HSE06 on r2SCAN geometries gives a Zn atom (bonded to 4 O; to 5 O without the defect; 2.58 Å from the defect) at interstitial H (charge -1; as a hydroxyl; nearest metals Zn at 2.5 Å, Ga at 2.6 Å, Zn at 2.6 Å, Ga at 2.8 Å and In at 2.8 Å) in melt-quenched amorphous InGaZnO₄ (quench rate 270 K/ps) (remark: such values missed their lab check; a learned potential made the glass; it may ionize in a larger cell; metals trap two of the electrons, and in HSE06 such forms are almost never as stable as charge +1) a ⁶⁷Zn NQCC (C_Q) of 19.8 MHz.